First-principles data

CoPt₂Ni₃(101̄0) (space group P3̄m1, trigonal) (4.6 Å thick film) was studied in DFT (LDA), where its calculated band-gap energy equals 0.00 eV.

Within hybrid DFT (HSE06), a substitutional Ga impurity at the Au site (GaAu) in Au₂Pd₃Sn₂ (space group C2/m, monoclinic) (1 in every 8 substituted) is found to have a substitutional energy of -0.36 eV.

A neutral W interstitial in NbWS2Se2 (space group P3m1) (48-atom cell, from the pure elements) was studied in DFT (LDA) (remark: doubtful: it includes the strain energy of another functional's geometry), where its defect formation enthalpy ΔH_f equals 4.66 eV.

Within TASK, the neutral As vacancy (VAs) (site 4 of 4) in Ga₄Al₃As₇ (space group C2, monoclinic) (56-atom supercell) is found to have a calculated maximum bandgap in the neighbourhood of the Fermi energy of 0.910 eV and a calculated HOMO-LUMO gap of 0.000 eV.